G0W0@ωB97X-D3(BJ)//ωB97X-D3(BJ) predicts that gaseous HfCl(NH3) (name: amminechlorohafnium) (remark: not checked against measurements) has a binding energy of occupied level 7 (counted from the highest, with levels of like energy grouped) of 19.1 eV, a binding energy of occupied level 8 (counted from the highest, with levels of like energy grouped) of 23.3 eV, a binding energy of occupied level 9 (counted from the highest, with levels of like energy grouped) of 30.1 eV and a binding energy of occupied level 10 (counted from the highest, with levels of like energy grouped) of 39.4 eV.

G0W0@ωB97X-D3(BJ)//ωB97X-D3(BJ) gives gaseous C3F8 (name: octafluoropropane) a binding energy of occupied level 7 (counted from the highest, with levels of like energy grouped) of 18.1 eV.

G0W0@ωB97X-D3(BJ)//ωB97X-D3(BJ) gives gaseous AuMe2(PMe3) (name: dimethyl(trimethylphosphine)gold) (remark: not checked against measurements) a binding energy of occupied level 7 (counted from the highest, with levels of like energy grouped) of 10.3 eV, a binding energy of occupied level 8 (counted from the highest, with levels of like energy grouped) of 10.5 eV, a binding energy of occupied level 9 (counted from the highest, with levels of like energy grouped) of 11.7 eV, a binding energy of occupied level 10 (counted from the highest, with levels of like energy grouped) of 12.5 eV, a binding energy of occupied level 11 (counted from the highest, with levels of like energy grouped) of 12.7 eV and a binding energy of occupied level 12 (counted from the highest, with levels of like energy grouped) of 12.8 eV.

G0W0@ωB97X-D3(BJ)//ωB97X-D3(BJ) gives gaseous CH2=CHCN (name: acrylonitrile) a binding energy of occupied level 7 (counted from the highest, with levels of like energy grouped) of 18.3 eV.

G0W0@ωB97X-D3(BJ)//ωB97X-D3(BJ) gives gaseous CH2OMe (name: methoxymethyl radical) (remark: not checked against measurements) a binding energy of occupied level 7 (counted from the highest, with levels of like energy grouped) of 16.4 eV, a binding energy of occupied level 8 (counted from the highest, with levels of like energy grouped) of 16.9 eV, a binding energy of occupied level 9 (counted from the highest, with levels of like energy grouped) of 17.2 eV, a binding energy of occupied level 10 (counted from the highest, with levels of like energy grouped) of 20.5 eV, a binding energy of occupied level 11 (counted from the highest, with levels of like energy grouped) of 21.2 eV and a binding energy of occupied level 12 (counted from the highest, with levels of like energy grouped) of 23.8 eV.

G0W0@ωB97X-D3(BJ)//ωB97X-D3(BJ) gives gaseous SiHI2 (name: diiodosilyl radical) (remark: not checked against measurements) a binding energy of occupied level 7 (counted from the highest, with levels of like energy grouped) of 12.1 eV, a binding energy of occupied level 8 (counted from the highest, with levels of like energy grouped) of 12.7 eV, a binding energy of occupied level 9 (counted from the highest, with levels of like energy grouped) of 13.1 eV, a binding energy of occupied level 10 (counted from the highest, with levels of like energy grouped) of 16.5 eV, a binding energy of occupied level 11 (counted from the highest, with levels of like energy grouped) of 17.0 eV and a binding energy of occupied level 12 (counted from the highest, with levels of like energy grouped) of 21.3 eV.

G0W0@ωB97X-D3(BJ)//ωB97X-D3(BJ) gives gaseous AlHBr (name: bromohydridoaluminium) (remark: not checked against measurements) a binding energy of occupied level 7 (counted from the highest, with levels of like energy grouped) of 14.6 eV and a binding energy of occupied level 8 (counted from the highest, with levels of like energy grouped) of 23.9 eV.

G0W0@ωB97X-D3(BJ)//ωB97X-D3(BJ) gives gaseous Ru(allyl)(cod) (name: (allyl)(1,5-cyclooctadiene)ruthenium) (remark: not checked against measurements) a binding energy of occupied level 7 (counted from the highest, with levels of like energy grouped) of 8.0 eV, a binding energy of occupied level 8 (counted from the highest, with levels of like energy grouped) of 8.3 eV, a binding energy of occupied level 9 (counted from the highest, with levels of like energy grouped) of 9.3 eV, a binding energy of occupied level 10 (counted from the highest, with levels of like energy grouped) of 9.9 eV, a binding energy of occupied level 11 (counted from the highest, with levels of like energy grouped) of 11.2 eV and a binding energy of occupied level 12 (counted from the highest, with levels of like energy grouped) of 12.1 eV.

G0W0@ωB97X-D3(BJ)//ωB97X-D3(BJ) predicts that gaseous AsH2(SiMe3) (name: (trimethylsilyl)arsine) has a binding energy of occupied level 7 (counted from the highest, with levels of like energy grouped) of 14.0 eV, a binding energy of occupied level 8 (counted from the highest, with levels of like energy grouped) of 14.6 eV, a binding energy of occupied level 9 (counted from the highest, with levels of like energy grouped) of 15.6 eV and a binding energy of occupied level 10 (counted from the highest, with levels of like energy grouped) of 19.7 eV.

G0W0@ωB97X-D3(BJ)//ωB97X-D3(BJ) gives gaseous Ru(EtCp) (name: (ethylcyclopentadienyl)ruthenium) (remark: not checked against measurements) a binding energy of occupied level 7 (counted from the highest, with levels of like energy grouped) of 9.2 eV, a binding energy of occupied level 8 (counted from the highest, with levels of like energy grouped) of 9.6 eV, a binding energy of occupied level 9 (counted from the highest, with levels of like energy grouped) of 12.0 eV, a binding energy of occupied level 10 (counted from the highest, with levels of like energy grouped) of 12.1 eV, a binding energy of occupied level 11 (counted from the highest, with levels of like energy grouped) of 12.2 eV and a binding energy of occupied level 12 (counted from the highest, with levels of like energy grouped) of 13.1 eV.

G0W0@ωB97X-D3(BJ)//ωB97X-D3(BJ) gives gaseous In(OH)2 (name: dihydroxoindium) (remark: not checked against measurements) a binding energy of occupied level 7 (counted from the highest, with levels of like energy grouped) of 15.1 eV, a binding energy of occupied level 8 (counted from the highest, with levels of like energy grouped) of 16.3 eV, a binding energy of occupied level 9 (counted from the highest, with levels of like energy grouped) of 24.8 eV, a binding energy of occupied level 10 (counted from the highest, with levels of like energy grouped) of 25.1 eV and a binding energy of occupied level 11 (counted from the highest, with levels of like energy grouped) of 29.8 eV.

G0W0@ωB97X-D3(BJ)//ωB97X-D3(BJ) gives gaseous TMDSO (name: 1,1,3,3-tetramethyldisiloxane) a binding energy of occupied level 7 (counted from the highest, with levels of like energy grouped) of 14.0 eV, a binding energy of occupied level 8 (counted from the highest, with levels of like energy grouped) of 14.3 eV, a binding energy of occupied level 9 (counted from the highest, with levels of like energy grouped) of 14.6 eV, a binding energy of occupied level 10 (counted from the highest, with levels of like energy grouped) of 15.0 eV, a binding energy of occupied level 11 (counted from the highest, with levels of like energy grouped) of 16.0 eV and a binding energy of occupied level 12 (counted from the highest, with levels of like energy grouped) of 18.1 eV.

G0W0@ωB97X-D3(BJ)//ωB97X-D3(BJ) gives gaseous Co(SiH3)(CO)3 (name: tricarbonyl(silyl)cobalt) (remark: not checked against measurements) a binding energy of occupied level 7 (counted from the highest, with levels of like energy grouped) of 14.9 eV, a binding energy of occupied level 8 (counted from the highest, with levels of like energy grouped) of 15.0 eV, a binding energy of occupied level 9 (counted from the highest, with levels of like energy grouped) of 15.7 eV, a binding energy of occupied level 10 (counted from the highest, with levels of like energy grouped) of 15.8 eV, a binding energy of occupied level 11 (counted from the highest, with levels of like energy grouped) of 16.3 eV and a binding energy of occupied level 12 (counted from the highest, with levels of like energy grouped) of 18.3 eV.

G0W0@ωB97X-D3(BJ)//ωB97X-D3(BJ) predicts that gaseous SiCp (name: (cyclopentadienyl)silicon) (remark: not checked against measurements) has a binding energy of occupied level 7 (counted from the highest, with levels of like energy grouped) of 11.1 eV, a binding energy of occupied level 8 (counted from the highest, with levels of like energy grouped) of 13.4 eV, a binding energy of occupied level 9 (counted from the highest, with levels of like energy grouped) of 13.9 eV, a binding energy of occupied level 10 (counted from the highest, with levels of like energy grouped) of 14.1 eV, a binding energy of occupied level 11 (counted from the highest, with levels of like energy grouped) of 15.5 eV and a binding energy of occupied level 12 (counted from the highest, with levels of like energy grouped) of 15.9 eV.

G0W0@ωB97X-D3(BJ)//ωB97X-D3(BJ) predicts that gaseous C2HF3 (name: trifluoroethylene) has a binding energy of occupied level 7 (counted from the highest, with levels of like energy grouped) of 18.8 eV and a binding energy of occupied level 8 (counted from the highest, with levels of like energy grouped) of 20.0 eV.

G0W0@ωB97X-D3(BJ)//ωB97X-D3(BJ) gives gaseous Bi(NMe2) (name: (dimethylamido)bismuth) (remark: not checked against measurements; a ground state's spin is unsure) a binding energy of occupied level 7 (counted from the highest, with levels of like energy grouped) of 13.1 eV, a binding energy of occupied level 8 (counted from the highest, with levels of like energy grouped) of 13.8 eV, a binding energy of occupied level 9 (counted from the highest, with levels of like energy grouped) of 14.8 eV, a binding energy of occupied level 10 (counted from the highest, with levels of like energy grouped) of 15.0 eV, a binding energy of occupied level 11 (counted from the highest, with levels of like energy grouped) of 15.3 eV and a binding energy of occupied level 12 (counted from the highest, with levels of like energy grouped) of 17.2 eV.

G0W0@ωB97X-D3(BJ)//ωB97X-D3(BJ) predicts that gaseous Sn(vinyl)3 (name: trivinyltin) (remark: not checked against measurements) has a binding energy of occupied level 7 (counted from the highest, with levels of like energy grouped) of 14.6 eV, a binding energy of occupied level 8 (counted from the highest, with levels of like energy grouped) of 15.5 eV, a binding energy of occupied level 9 (counted from the highest, with levels of like energy grouped) of 16.2 eV, a binding energy of occupied level 10 (counted from the highest, with levels of like energy grouped) of 18.7 eV, a binding energy of occupied level 11 (counted from the highest, with levels of like energy grouped) of 19.0 eV and a binding energy of occupied level 12 (counted from the highest, with levels of like energy grouped) of 23.9 eV.

G0W0@ωB97X-D3(BJ)//ωB97X-D3(BJ) gives gaseous PtCl2(tmeda) (name: dichloro(tetramethylethylenediamine)platinum) (remark: not checked against measurements) a binding energy of occupied level 7 (counted from the highest, with levels of like energy grouped) of 11.1 eV, a binding energy of occupied level 8 (counted from the highest, with levels of like energy grouped) of 12.7 eV, a binding energy of occupied level 9 (counted from the highest, with levels of like energy grouped) of 12.7 eV, a binding energy of occupied level 10 (counted from the highest, with levels of like energy grouped) of 13.5 eV, a binding energy of occupied level 11 (counted from the highest, with levels of like energy grouped) of 13.9 eV and a binding energy of occupied level 12 (counted from the highest, with levels of like energy grouped) of 14.1 eV.

G0W0@ωB97X-D3(BJ)//ωB97X-D3(BJ) predicts that gaseous BCl2(OiPr) (name: dichloro(isopropoxy)borane) has a binding energy of occupied level 7 (counted from the highest, with levels of like energy grouped) of 13.3 eV, a binding energy of occupied level 8 (counted from the highest, with levels of like energy grouped) of 13.9 eV, a binding energy of occupied level 9 (counted from the highest, with levels of like energy grouped) of 14.3 eV, a binding energy of occupied level 10 (counted from the highest, with levels of like energy grouped) of 14.4 eV, a binding energy of occupied level 11 (counted from the highest, with levels of like energy grouped) of 15.0 eV and a binding energy of occupied level 12 (counted from the highest, with levels of like energy grouped) of 15.8 eV.

G0W0@ωB97X-D3(BJ)//ωB97X-D3(BJ) predicts that gaseous W(OH) (name: hydroxotungsten) (remark: not checked against measurements; a ground state's spin is unsure) has a binding energy of occupied level 7 (counted from the highest, with levels of like energy grouped) of 17.6 eV and a binding energy of occupied level 8 (counted from the highest, with levels of like energy grouped) of 31.0 eV.

G0W0@ωB97X-D3(BJ)//ωB97X-D3(BJ) predicts that gaseous MoOCl3 (name: trichlorooxomolybdenum) (remark: not checked against measurements) has a binding energy of occupied level 7 (counted from the highest, with levels of like energy grouped) of 13.1 eV, a binding energy of occupied level 8 (counted from the highest, with levels of like energy grouped) of 13.7 eV, a binding energy of occupied level 9 (counted from the highest, with levels of like energy grouped) of 14.0 eV, a binding energy of occupied level 10 (counted from the highest, with levels of like energy grouped) of 14.2 eV, a binding energy of occupied level 11 (counted from the highest, with levels of like energy grouped) of 14.2 eV and a binding energy of occupied level 12 (counted from the highest, with levels of like energy grouped) of 15.2 eV.

G0W0@ωB97X-D3(BJ)//ωB97X-D3(BJ) gives gaseous W(C2Me2)(CO)5 (name: (2-butyne)pentacarbonyltungsten) (remark: not checked against measurements) a binding energy of occupied level 7 (counted from the highest, with levels of like energy grouped) of 14.8 eV, a binding energy of occupied level 8 (counted from the highest, with levels of like energy grouped) of 14.9 eV, a binding energy of occupied level 9 (counted from the highest, with levels of like energy grouped) of 15.1 eV, a binding energy of occupied level 10 (counted from the highest, with levels of like energy grouped) of 15.1 eV, a binding energy of occupied level 11 (counted from the highest, with levels of like energy grouped) of 15.5 eV and a binding energy of occupied level 12 (counted from the highest, with levels of like energy grouped) of 15.8 eV.

G0W0@ωB97X-D3(BJ)//ωB97X-D3(BJ) predicts that gaseous Mo(vtms)(CO)5 (name: pentacarbonyl(vinyltrimethylsilane)molybdenum) (remark: not checked against measurements) has a binding energy of occupied level 7 (counted from the highest, with levels of like energy grouped) of 13.7 eV, a binding energy of occupied level 8 (counted from the highest, with levels of like energy grouped) of 13.7 eV, a binding energy of occupied level 9 (counted from the highest, with levels of like energy grouped) of 13.8 eV, a binding energy of occupied level 10 (counted from the highest, with levels of like energy grouped) of 14.4 eV, a binding energy of occupied level 11 (counted from the highest, with levels of like energy grouped) of 14.5 eV and a binding energy of occupied level 12 (counted from the highest, with levels of like energy grouped) of 14.6 eV.

G0W0@ωB97X-D3(BJ)//ωB97X-D3(BJ) predicts that gaseous SeH(NMe2) (name: (dimethylamido)hydridoselenium) has a binding energy of occupied level 7 (counted from the highest, with levels of like energy grouped) of 15.6 eV, a binding energy of occupied level 8 (counted from the highest, with levels of like energy grouped) of 16.1 eV and a binding energy of occupied level 9 (counted from the highest, with levels of like energy grouped) of 19.8 eV.